Computed values

With LDA, we obtain for orthorhombic Al4GaP5 (No. 44) a lowest zone-centre optic mode frequency (negative when imaginary) of 89.38 cm⁻¹.